DFT results

At the r2SCAN+rVV10 level, a Cl atom (bonded to Hf of the surface; accepting an H bond from O) of reacted AlCl3 (split into AlCl2 (on Hf and O) and Cl (on Hf)) on hydroxylated monoclinic HfO2(001), with 7.6 bridging OH per nm² (coverage 0.95 per nm²) (remark: other products may be lower) shows a bond length Cl-Hf (to the surface) of 2.53 Å, a hydrogen-bond length from H to its acceptor (accepted from O) of 2.33 Å and a height above the adsorbate-free surface's top heavy atom of 1.2 Å.